Relaxed structures from a DFT study of these cases:
- C on Si's site with added H near the interface of SiO2 on the polar faces of 4H-SiC
- C on Si's site near the interface of SiO2 on the polar faces of 4H-SiC

They can include metastable forms and reference structures, such as a clean host or a free molecule. Learned potentials proposed many of the starting structures, and made any amorphous part.

A periodic cell (C92H9O63Si119, net moment 1 μB), relaxed in HSE06:
283
Lattice="11.0972 0 0 -0.4268 11.089 0 -0.8096 0.6209 25.9901" pbc="T T T"
C 4.08 4.645 0.515
C 3.193 7.629 0.63
C 4.958 1.641 0.661
C 6.184 6.87 0.722
C 8.3 9.039 0.731
C 10.875 0.12 0.791
C 7.987 1.047 0.768
C 1.909 2.402 0.765
C 10.033 3.048 0.835
C 7.055 3.895 0.799
C 0.985 5.313 0.763
C 9.204 6.073 0.841
C 0.204 8.295 0.828
C 5.336 9.824 0.807
C 2.344 10.57 0.768
Si 3.651 2.91 1.243
Si 2.771 5.862 1.187
Si 5.758 5.137 1.308
Si 4.899 8.09 1.343
Si 1.925 8.823 1.343
Si 7.063 10.329 1.313
Si 1.488 0.682 1.38
Si 6.618 2.18 1.371
Si 0.626 3.588 1.414
Si 8.756 4.322 1.421
Si 7.879 7.331 1.384
Si 10.011 9.508 1.405
Si 4.06 11.05 1.373
Si 9.654 1.355 1.544
Si -0.214 6.601 1.482
C 2.764 5.853 3.137
C 1.505 0.699 3.247
C 3.646 2.916 3.167
C 5.749 5.122 3.207
C 4.9 8.073 3.223
C 1.946 8.808 3.218
C 7.071 10.308 3.234
C 4.064 11.044 3.25
C 6.616 2.154 3.254
C 0.633 3.621 3.288
C 8.752 4.356 3.29
C -0.22 6.6 3.344
C 7.906 7.334 3.271
C 10.054 9.537 3.289
C 9.62 1.364 3.387
Si 2.358 4.136 3.831
Si 4.463 6.346 3.832
Si 6.199 0.43 3.876
Si 3.219 1.198 3.856
Si 0.234 1.9 3.936
Si 8.32 2.624 3.911
Si 5.333 3.397 3.852
Si 10.456 4.861 3.914
Si 7.458 5.601 3.872
Si 1.515 7.089 3.864
Si 6.604 8.569 3.857
Si 3.638 9.311 3.866
Si 0.694 10.054 3.854
Si 9.597 7.864 3.959
Si 8.772 10.707 3.97
C 5.338 3.39 5.749
C 2.351 4.134 5.739
C 4.457 6.341 5.733
C 0.851 10.107 5.697
C 6.194 0.416 5.762
C 3.237 1.21 5.754
C 0.22 1.901 5.805
C 8.327 2.589 5.785
C 10.439 4.898 5.785
C 7.456 5.588 5.758
C 1.502 7.099 5.755
C 6.583 8.55 5.75
C 3.66 9.305 5.756
C 9.547 7.98 5.888
C 8.787 10.584 5.893
H -0.14 9.821 6.064
Si 1.548 0.71 6.39
Si 9.613 1.328 6.405
Si 6.601 2.133 6.384
Si 3.637 2.913 6.388
Si 0.64 3.649 6.384
Si 8.739 4.347 6.381
Si 5.736 5.115 6.366
Si 2.761 5.852 6.386
Si -0.225 6.652 6.392
Si 7.843 7.326 6.391
Si 4.893 8.059 6.378
Si 1.973 8.813 6.377
Si 7.001 10.25 6.422
Si 4.058 11.033 6.388
C 9.48 9.375 6.606
C 9.906 9.502 8.106
C 5.712 5.106 8.247
C -0.226 6.578 8.249
C 1.47 0.667 8.273
C 9.563 1.386 8.259
C 6.572 2.122 8.262
C 3.605 2.885 8.284
C 0.635 3.63 8.257
C 8.722 4.348 8.253
C 2.747 5.841 8.279
C 7.828 7.313 8.255
C 4.868 8.059 8.271
C 1.893 8.802 8.262
C 6.98 10.273 8.301
C 4.023 11.022 8.283
Si 10.033 3.099 8.846
Si 6.979 3.853 8.836
Si 9.144 6.108 8.824
Si 0.156 8.312 8.831
Si -0.691 11.235 8.837
Si 7.857 0.91 8.916
Si 4.871 1.65 8.939
Si 1.897 2.398 8.917
Si 4.02 4.605 8.918
Si 1.042 5.346 8.908
Si 6.137 6.82 8.899
Si 3.167 7.565 8.914
Si 8.247 9.028 8.901
Si 5.282 9.78 8.928
Si 2.318 10.523 8.902
C 10.039 3.085 10.702
C 6.966 3.842 10.683
C 9.143 6.114 10.667
C 0.161 8.307 10.738
C -0.688 11.247 10.746
C 7.86 0.916 10.82
C 1.89 2.404 10.819
C 4.02 4.605 10.821
C 1.035 5.341 10.812
C 6.142 6.823 10.789
C 3.17 7.565 10.815
C 8.271 9.037 10.791
C 5.287 9.778 10.827
C 2.314 10.522 10.788
C 4.864 1.646 10.864
Si 8.717 4.346 11.084
Si 1.45 0.664 11.38
Si 9.575 1.41 11.429
Si 6.59 2.159 11.447
Si 0.588 3.617 11.449
Si 5.753 5.085 11.388
Si 2.746 5.84 11.449
Si -0.276 6.565 11.372
Si 7.861 7.29 11.383
Si 1.87 8.799 11.393
Si 9.989 9.535 11.376
Si 6.999 10.274 11.435
Si 3.583 2.896 11.494
Si 4.878 8.055 11.463
Si 4.003 10.994 11.475
C 8.723 4.331 12.806
C 1.454 0.67 13.241
C 9.997 9.552 13.243
C 5.801 5.073 13.265
C -0.301 6.531 13.274
C 7.883 7.261 13.276
C 1.855 8.79 13.27
C 7.001 10.273 13.321
C 9.57 1.442 13.408
C 6.605 2.171 13.376
C 0.548 3.621 13.399
C 2.767 5.854 13.351
C 4.9 8.049 13.401
C 4 10.974 13.396
C 3.564 2.916 13.454
Si 10.179 4.788 13.829
Si 7.623 5.427 13.784
Si 9.579 7.809 13.829
Si 3.139 1.141 13.946
Si 8.344 2.872 13.86
Si 4.538 6.291 13.916
Si 1.402 7.068 13.879
Si 0.597 10.04 13.864
Si 8.713 10.767 13.913
Si 6.152 0.424 13.961
Si 0.208 1.865 13.976
Si 5.332 3.407 13.955
Si 2.229 4.192 14.035
Si 6.647 8.519 13.953
Si 3.533 9.208 14.02
C 8.71 4.399 15.121
H 1.24 7.14 15.327
O 4.779 6.155 15.543
O 9.529 7.939 15.459
O 0.65 10.207 15.509
O 8.725 10.505 15.543
O 6.052 0.444 15.577
O 2.929 1.02 15.574
O 0.408 1.647 15.635
O 5.496 3.622 15.584
O 6.981 8.555 15.582
O 3.301 8.932 15.637
O 1.976 4.48 15.651
Si 8.478 8.996 16.112
Si 1.508 0.534 16.203
H 8.695 4.438 16.206
Si 5.17 4.908 16.51
Si 6.206 0.751 17.141
H 10.379 1.765 17.068
Si 2.385 5.133 17.086
O 2.429 6.747 17.077
Si 3.061 8.243 17.101
O 7.436 1.775 17.329
O 3.864 4.568 17.395
O 6.256 5.272 17.643
O 4.871 1.464 17.735
O 8.744 8.939 17.678
O 4.519 8.193 17.782
O 1.208 11.483 17.804
O 10.007 1.552 17.932
O 6.051 10.409 17.859
O 2.068 9.092 18.055
O 1.497 4.591 18.324
Si 8.6 2.159 18.382
O 8.707 3.78 18.509
Si 5.562 9.07 18.632
O 8.938 6.48 18.711
Si 8.379 7.988 18.927
Si 1.471 10.318 18.928
O 6.768 8.073 19.031
Si 4.538 2.217 19.134
Si 5.864 5.037 19.238
O 2.977 2.604 19.271
O 5.465 3.486 19.406
Si 8.683 5.072 19.486
Si 1.877 3.714 19.647
H 4.816 5.938 19.708
O 0.067 10.016 19.654
O 8.182 1.463 19.781
O 4.854 9.553 19.986
O 7.205 5.228 20.124
O 2.509 10.661 20.146
O 0.521 3.015 20.187
O 4.954 1.163 20.275
O 9.038 8.6 20.253
O 9.77 4.85 20.653
Si 4.056 10.767 20.665
Si 10.089 9.685 20.813
O 2.435 4.656 20.872
Si 8.681 1.164 21.281
Si -0.517 3.602 21.295
O 9.253 10.976 21.311
O 9.547 2.458 21.744
O 1.062 6.694 21.769
O -0.241 9.004 22.067
O 7.357 0.933 22.204
Si 1.664 5.242 22.178
O 4.525 10.688 22.215
O 0.418 4.219 22.488
Si 0.209 7.635 22.771
Si 5.635 11.526 23.066
O 9.991 6.793 23.245
O 2.551 5.489 23.51
O 5.244 1.572 23.846
O 1.174 7.93 24.042
O 4.149 3.709 24.248
O 8.85 4.469 24.165
O 5.093 6.006 24.33
O 3.965 8.2 24.289
O 6.703 8.256 24.315
O 2.402 10.127 24.348
O 6.181 10.652 24.298
O 2.65 1.595 24.383
O 9.78 2.045 24.355
O 8.728 10.391 24.371
O 0.019 11.26 24.36
Si 9.605 5.889 24.519
Si 3.699 5.182 24.618
Si 4.104 2.212 24.766
Si 5.343 7.525 24.845
Si 2.465 8.572 24.773
Si 7.333 9.686 24.862
Si 1.523 11.334 24.919
Si 9.652 11.64 24.919
Si 8.819 3.123 25.099
O -0.087 5.693 25.341
O 7.475 2.136 25.382
O 8.566 6.774 25.399
H 1.014 3.051 25.662
H 6.279 4.503 25.695
H -0.641 8.858 25.725
H 4.514 10.461 25.704

A periodic cell (C92H9O63Si119, charge -1), relaxed in HSE06:
283
Lattice="11.0972 0 0 -0.4268 11.089 0 -0.8096 0.6209 25.9901" pbc="T T T"
C 4.079 4.644 0.518
C 3.192 7.627 0.628
C 4.955 1.639 0.665
C 6.181 6.87 0.723
C 8.296 9.039 0.731
C 10.87 0.119 0.789
C 7.984 1.047 0.77
C 1.908 2.403 0.76
C 10.032 3.048 0.834
C 7.052 3.894 0.801
C 0.984 5.314 0.764
C 9.201 6.072 0.841
C 0.199 8.295 0.824
C 5.331 9.824 0.81
C 2.339 10.569 0.769
Si 2.77 5.862 1.194
Si 3.647 2.908 1.252
Si 5.757 5.137 1.314
Si 1.919 8.819 1.349
Si 7.059 10.328 1.321
Si 1.483 0.685 1.384
Si 6.616 2.179 1.378
Si 0.627 3.587 1.418
Si 8.755 4.322 1.426
Si 7.878 7.332 1.389
Si 4.896 8.091 1.353
Si 10.009 9.508 1.419
Si 4.053 11.047 1.385
Si 9.651 1.355 1.548
Si -0.215 6.602 1.485
C 2.766 5.851 3.138
C 1.495 0.708 3.236
C 3.644 2.912 3.171
C 5.749 5.121 3.209
C 4.898 8.074 3.228
C 1.942 8.796 3.208
C 7.067 10.309 3.235
C 6.612 2.153 3.257
C 0.632 3.622 3.288
C 8.751 4.355 3.291
C -0.221 6.597 3.34
C 7.905 7.332 3.271
C 10.053 9.539 3.291
C 4.054 11.041 3.257
C 9.616 1.367 3.384
Si 2.359 4.135 3.834
Si 4.463 6.348 3.836
Si 6.191 0.427 3.882
Si 3.204 1.19 3.872
Si 0.232 1.897 3.938
Si 8.318 2.623 3.914
Si 5.33 3.396 3.856
Si 10.457 4.862 3.916
Si 7.458 5.603 3.875
Si 1.513 7.091 3.865
Si 6.605 8.568 3.863
Si 3.622 9.31 3.883
Si 0.713 10.06 3.891
Si 9.602 7.865 3.968
Si 8.774 10.709 3.979
C 0.985 10.146 5.64
C 2.355 4.139 5.741
C 4.463 6.339 5.737
C 6.187 0.418 5.766
C 3.248 1.239 5.766
C 0.222 1.903 5.804
C 8.327 2.593 5.787
C 5.346 3.398 5.752
C 10.443 4.895 5.786
C 7.457 5.587 5.761
C 1.508 7.099 5.754
C 6.595 8.545 5.755
C 3.688 9.288 5.769
C 9.535 7.948 5.885
C 8.754 10.6 5.892
H -0.463 9.717 6.178
Si 1.551 0.681 6.366
Si 9.615 1.322 6.395
Si 6.602 2.133 6.381
Si 3.645 2.924 6.389
Si 0.643 3.645 6.379
Si 8.742 4.347 6.378
Si 5.742 5.116 6.365
Si 2.762 5.858 6.381
Si -0.224 6.657 6.382
Si 7.856 7.321 6.388
Si 4.91 8.055 6.38
Si 1.962 8.841 6.354
Si 7.001 10.256 6.417
Si 4.048 11.032 6.381
C 9.643 9.424 6.547
C 9.893 9.498 8.141
C 5.715 5.106 8.249
C -0.224 6.58 8.248
C 1.47 0.667 8.271
C 9.566 1.384 8.258
C 6.574 2.123 8.263
C 3.609 2.89 8.289
C 0.638 3.63 8.257
C 8.725 4.349 8.255
C 2.75 5.843 8.28
C 7.828 7.313 8.258
C 4.872 8.056 8.277
C 1.894 8.803 8.26
C 6.977 10.271 8.304
C 4.022 11.022 8.284
Si 10.035 3.096 8.839
Si 6.982 3.853 8.833
Si 9.148 6.112 8.819
Si 0.156 8.321 8.826
Si -0.687 11.227 8.831
Si 7.861 0.907 8.909
Si 4.871 1.649 8.932
Si 1.898 2.393 8.907
Si 4.021 4.608 8.916
Si 1.043 5.349 8.901
Si 6.141 6.821 8.898
Si 3.165 7.571 8.905
Si 8.252 9.03 8.903
Si 5.281 9.78 8.923
Si 2.314 10.523 8.893
C 10.041 3.086 10.701
C 6.968 3.843 10.684
C 9.145 6.115 10.668
C 0.164 8.307 10.743
C 7.861 0.915 10.82
C 1.892 2.405 10.818
C 4.022 4.606 10.823
C 1.037 5.341 10.812
C 6.144 6.822 10.793
C 3.171 7.565 10.815
C 8.269 9.037 10.798
C 5.287 9.779 10.828
C 2.314 10.523 10.789
C -0.686 11.249 10.75
C 4.866 1.646 10.864
Si 8.72 4.347 11.079
Si 1.45 0.665 11.376
Si 9.577 1.41 11.422
Si 6.591 2.158 11.441
Si 0.591 3.618 11.442
Si 5.755 5.085 11.385
Si 2.748 5.841 11.443
Si -0.274 6.567 11.367
Si 7.863 7.291 11.381
Si 1.871 8.8 11.388
Si 9.99 9.536 11.372
Si 6.999 10.273 11.432
Si 3.584 2.896 11.488
Si 4.878 8.055 11.458
Si 4.003 10.994 11.47
C 8.724 4.332 12.804
C 1.455 0.671 13.243
C 9.998 9.552 13.246
C 5.802 5.073 13.267
C -0.3 6.531 13.275
C 7.884 7.26 13.278
C 1.857 8.791 13.271
C 7.001 10.274 13.323
C 9.57 1.442 13.409
C 6.606 2.171 13.376
C 0.549 3.621 13.399
C 2.768 5.854 13.351
C 4.901 8.049 13.402
C 4.001 10.975 13.397
C 3.566 2.916 13.454
Si 10.181 4.789 13.825
Si 7.625 5.427 13.782
Si 9.581 7.808 13.827
Si 3.14 1.141 13.943
Si 8.345 2.872 13.856
Si 4.538 6.292 13.912
Si 1.403 7.068 13.876
Si 0.598 10.04 13.862
Si 8.714 10.768 13.911
Si 6.153 0.424 13.957
Si 0.208 1.866 13.973
Si 5.333 3.406 13.951
Si 2.231 4.191 14.03
Si 6.647 8.519 13.951
Si 3.534 9.209 14.016
C 8.712 4.398 15.119
H 1.244 7.14 15.324
O 4.776 6.155 15.544
O 9.53 7.939 15.46
O 0.652 10.205 15.51
O 8.725 10.506 15.545
O 6.053 0.444 15.577
O 2.93 1.021 15.575
O 0.406 1.647 15.637
O 5.494 3.619 15.585
O 6.98 8.556 15.584
O 3.303 8.935 15.638
O 1.981 4.478 15.652
Si 8.478 8.996 16.107
Si 1.508 0.534 16.199
H 8.698 4.438 16.204
Si 5.17 4.907 16.506
Si 6.203 0.753 17.137
H 10.375 1.758 17.06
Si 2.388 5.132 17.082
O 2.43 6.747 17.081
Si 3.061 8.244 17.097
O 7.433 1.777 17.333
O 3.867 4.57 17.399
O 6.256 5.27 17.641
O 4.869 1.466 17.733
O 8.743 8.939 17.676
O 4.518 8.193 17.784
O 1.208 11.482 17.802
O 10.006 1.553 17.929
O 6.048 10.412 17.862
O 2.069 9.091 18.056
O 1.499 4.593 18.322
Si 8.599 2.157 18.382
O 8.705 3.779 18.513
Si 5.56 9.072 18.632
O 8.934 6.479 18.712
Si 8.378 7.989 18.925
Si 1.471 10.318 18.926
O 6.767 8.076 19.031
Si 4.536 2.218 19.132
Si 5.861 5.036 19.234
O 2.975 2.605 19.271
O 5.463 3.486 19.407
Si 8.681 5.072 19.488
Si 1.876 3.717 19.646
H 4.814 5.938 19.704
O 0.067 10.015 19.655
O 8.183 1.458 19.78
O 4.852 9.553 19.986
O 7.201 5.228 20.123
O 2.508 10.662 20.144
O 0.518 3.019 20.182
O 4.953 1.163 20.271
O 9.038 8.6 20.25
O 9.767 4.851 20.654
Si 4.055 10.768 20.666
Si 10.09 9.682 20.815
O 2.434 4.656 20.871
Si 8.679 1.161 21.283
Si -0.518 3.602 21.296
O 9.253 10.974 21.309
O 9.546 2.457 21.737
O 1.058 6.688 21.768
O -0.242 8.997 22.064
O 7.353 0.934 22.2
Si 1.665 5.241 22.182
O 4.524 10.691 22.214
O 0.42 4.214 22.485
Si 0.208 7.629 22.776
Si 5.632 11.529 23.072
O 9.988 6.789 23.244
O 2.553 5.486 23.51
O 5.239 1.576 23.842
O 1.178 7.926 24.037
O 4.143 3.707 24.248
O 8.856 4.463 24.158
O 9.773 2.039 24.35
O 5.088 6.007 24.328
O 3.963 8.202 24.284
O 6.697 8.258 24.312
O 2.394 10.124 24.344
O 6.18 10.652 24.296
O 2.651 1.589 24.38
O 8.723 10.391 24.365
O 0.015 11.261 24.358
Si 9.602 5.885 24.524
Si 3.698 5.18 24.628
Si 4.1 2.21 24.775
Si 2.466 8.572 24.78
Si 5.339 7.525 24.851
Si 7.331 9.686 24.869
Si 1.518 11.332 24.925
Si 9.649 11.636 24.925
Si 8.818 3.12 25.102
O -0.086 5.7 25.338
O 7.471 2.137 25.381
O 8.556 6.764 25.396
H 1.018 3.06 25.657
H 6.278 4.501 25.698
H -0.652 8.861 25.722
H 4.506 10.461 25.708

A periodic cell (C92H9O63Si119, charge -1), relaxed in HSE06:
283
Lattice="11.0972 0 0 -0.4268 11.089 0 -0.8096 0.6209 25.9901" pbc="T T T"
C 4.05 4.612 0.52
C 4.934 1.613 0.672
C 0.967 5.274 0.727
C 6.139 6.841 0.718
C 3.156 7.611 0.658
C 8.266 9.01 0.726
C 10.847 0.086 0.803
C 7.964 1.024 0.766
C 1.883 2.349 0.79
C 10.012 3.023 0.818
C 7.027 3.868 0.797
C 9.178 6.043 0.812
C 0.177 8.27 0.828
C 5.311 9.801 0.819
C 2.316 10.541 0.796
Si 2.744 5.832 1.194
Si 3.621 2.873 1.261
Si 5.727 5.105 1.314
Si 7.042 10.307 1.324
Si 1.454 0.633 1.431
Si 6.597 2.155 1.382
Si 0.606 3.556 1.405
Si 8.733 4.295 1.411
Si -0.228 6.556 1.44
Si 7.841 7.294 1.358
Si 4.869 8.07 1.361
Si 1.881 8.805 1.389
Si 9.975 9.473 1.417
Si 4.035 11.025 1.397
Si 9.631 1.337 1.544
C 2.744 5.827 3.137
C 3.615 2.875 3.179
C 5.714 5.087 3.206
C 7.854 7.284 3.225
C 4.868 8.059 3.237
C 7.055 10.294 3.242
C 1.459 0.634 3.304
C 6.595 2.13 3.259
C 0.622 3.588 3.27
C 8.732 4.328 3.276
C -0.22 6.534 3.28
C 1.883 8.798 3.277
C 9.988 9.471 3.292
C 4.037 11.021 3.268
C 9.607 1.351 3.373
Si 2.339 4.109 3.837
Si 4.441 6.325 3.837
Si 6.181 0.407 3.89
Si 3.178 1.157 3.893
Si 0.215 1.883 3.949
Si 8.304 2.604 3.924
Si 5.304 3.362 3.861
Si 10.445 4.814 3.9
Si 7.425 5.563 3.862
Si 1.484 7.055 3.869
Si 9.564 7.74 3.877
Si 6.59 8.55 3.855
Si 3.59 9.296 3.889
Si 0.566 10.001 3.967
Si 8.767 10.704 3.988
C 2.349 4.123 5.742
C 7.414 5.552 5.746
C 4.446 6.337 5.734
C 9.528 7.619 5.712
C 6.583 8.549 5.746
C 6.212 0.389 5.771
C 3.184 1.163 5.782
C 0.22 1.918 5.802
C 8.311 2.608 5.792
C 5.309 3.359 5.755
C 10.445 4.809 5.771
C 1.474 7.062 5.757
C 3.56 9.306 5.774
C 0.473 10.051 5.882
C 8.873 10.703 5.887
H 9.774 8.618 6.075
Si 1.433 0.66 6.449
Si 9.64 1.359 6.433
Si 6.603 2.123 6.385
Si 3.61 2.878 6.394
Si 0.648 3.621 6.386
Si 8.724 4.335 6.372
Si 5.715 5.09 6.362
Si 2.756 5.844 6.386
Si -0.228 6.528 6.362
Si 7.833 7.275 6.352
Si 4.864 8.07 6.374
Si 1.828 8.812 6.405
Si 7.092 10.251 6.412
Si 4.044 11.023 6.398
C 10.197 10.277 6.695
C 10.034 9.617 8.141
C 5.726 5.122 8.244
C -0.212 6.592 8.232
C 7.859 7.343 8.222
C 1.51 0.704 8.323
C 9.569 1.435 8.288
C 6.581 2.135 8.265
C 3.62 2.901 8.292
C 0.651 3.645 8.265
C 8.731 4.374 8.251
C 2.762 5.854 8.281
C 4.883 8.076 8.264
C 1.907 8.812 8.282
C 7.023 10.292 8.29
C 4.045 11.029 8.292
Si 6.994 3.869 8.831
Si 9.162 6.133 8.806
Si 0.173 8.345 8.831
Si 8.338 9.073 8.832
Si -0.654 11.297 8.841
Si 7.884 0.938 8.915
Si 4.886 1.663 8.938
Si 1.92 2.422 8.933
Si 10.043 3.13 8.854
Si 4.037 4.622 8.915
Si 1.053 5.366 8.904
Si 6.166 6.847 8.876
Si 3.184 7.581 8.908
Si 5.319 9.795 8.914
Si 2.337 10.544 8.915
C 10.059 3.123 10.713
C 6.986 3.866 10.682
C 9.164 6.14 10.656
C 0.182 8.331 10.744
C 8.319 9.071 10.75
C 7.882 0.944 10.824
C 1.914 2.439 10.837
C 4.043 4.63 10.823
C 1.054 5.369 10.813
C 6.17 6.851 10.774
C 3.193 7.587 10.814
C 5.316 9.801 10.819
C 2.334 10.545 10.803
C -0.66 11.31 10.782
C 4.883 1.668 10.869
Si 8.736 4.377 11.081
Si 1.47 0.699 11.395
Si 9.6 1.446 11.437
Si 6.611 2.182 11.443
Si 5.777 5.114 11.378
Si 2.766 5.864 11.443
Si -0.258 6.595 11.364
Si 7.893 7.329 11.354
Si 4.903 8.079 11.449
Si 1.89 8.821 11.391
Si 10.022 9.584 11.364
Si 7.034 10.297 11.412
Si 3.606 2.922 11.497
Si 0.607 3.648 11.452
Si 4.027 11.015 11.471
C 8.74 4.362 12.805
C 10.02 9.582 13.243
C 1.481 0.7 13.259
C 5.821 5.103 13.262
C -0.283 6.558 13.271
C 7.905 7.295 13.256
C 1.875 8.814 13.273
C 7.027 10.296 13.309
C 9.585 1.476 13.425
C 6.625 2.198 13.377
C 0.566 3.65 13.408
C 2.786 5.878 13.351
C 4.921 8.073 13.394
C 4.024 10.998 13.398
C 3.587 2.942 13.461
Si 10.196 4.82 13.827
Si 7.642 5.464 13.774
Si 9.6 7.839 13.816
Si 6.177 0.446 13.949
Si 8.361 2.905 13.862
Si 4.557 6.317 13.909
Si 1.419 7.092 13.874
Si 6.668 8.546 13.937
Si 0.619 10.067 13.864
Si 8.734 10.796 13.911
Si 3.164 1.165 13.954
Si 0.226 1.894 13.983
Si 5.354 3.434 13.951
Si 2.25 4.216 14.032
Si 3.554 9.231 14.014
C 8.724 4.44 15.12
H 1.256 7.159 15.323
O 4.79 6.18 15.542
O 9.544 7.958 15.45
O 0.671 10.226 15.514
O 8.738 10.525 15.544
O 6.076 0.455 15.57
O 2.954 1.041 15.587
O 0.427 1.671 15.649
O 5.516 3.648 15.585
O 6.995 8.573 15.571
O 3.321 8.951 15.636
O 1.999 4.497 15.653
Si 8.491 9.013 16.099
Si 1.528 0.554 16.203
H 8.709 4.483 16.205
Si 5.185 4.934 16.505
Si 6.217 0.761 17.131
H 10.391 1.762 17.076
Si 2.402 5.15 17.084
O 2.437 6.764 17.081
Si 3.07 8.26 17.093
O 7.445 1.785 17.331
O 3.883 4.593 17.4
O 6.269 5.294 17.645
O 4.883 1.472 17.73
O 8.752 8.945 17.669
O 4.525 8.204 17.784
O 1.215 11.498 17.808
O 10.014 1.555 17.94
O 6.06 10.419 17.855
O 2.075 9.106 18.052
O 1.512 4.606 18.321
Si 8.606 2.161 18.385
O 8.71 3.783 18.514
Si 5.571 9.082 18.626
O 8.942 6.484 18.706
Si 8.385 7.994 18.915
Si 1.475 10.329 18.925
O 6.775 8.083 19.025
Si 4.548 2.227 19.127
Si 5.87 5.048 19.234
O 2.988 2.617 19.266
O 5.477 3.495 19.4
Si 8.687 5.079 19.484
Si 1.884 3.724 19.642
H 4.822 5.944 19.712
O 0.075 10.023 19.662
O 8.181 1.461 19.782
O 4.864 9.566 19.981
O 7.21 5.237 20.124
O 2.514 10.67 20.142
O 0.526 3.022 20.174
O 9.044 8.603 20.242
O 4.959 1.174 20.27
O 9.774 4.853 20.649
Si 4.061 10.777 20.659
Si 10.091 9.684 20.814
O 2.436 4.66 20.873
Si 8.677 1.162 21.284
Si -0.514 3.6 21.287
O 9.248 10.972 21.312
O 9.551 2.456 21.734
O 1.057 6.691 21.772
O -0.253 8.992 22.069
O 7.351 0.938 22.207
Si 1.66 5.24 22.18
O 4.52 10.693 22.209
O 0.418 4.21 22.48
Si 0.189 7.619 22.776
Si 5.626 11.526 23.071
O 9.972 6.763 23.223
O 2.536 5.482 23.514
O 5.224 1.56 23.851
O 8.838 4.426 24.137
O 1.136 7.913 24.059
O 4.105 3.68 24.249
O 5.066 5.977 24.329
O 3.916 8.163 24.296
O 6.66 8.234 24.318
O 6.166 10.635 24.289
O 2.628 1.56 24.399
O 9.755 2.002 24.352
O 2.377 10.102 24.37
O 8.706 10.357 24.373
O -0.003 11.227 24.376
Si 9.593 5.846 24.496
Si 3.673 5.155 24.631
Si 4.078 2.186 24.782
Si 2.427 8.55 24.802
Si 5.301 7.497 24.85
Si 7.305 9.661 24.866
Si 1.496 11.306 24.95
Si 9.629 11.604 24.935
Si 8.798 3.091 25.091
O -0.092 5.641 25.303
O 7.449 2.111 25.376
O 8.551 6.732 25.368
H 0.991 2.963 25.686
H 6.247 4.472 25.694
H -0.646 8.862 25.724
H 4.487 10.442 25.717
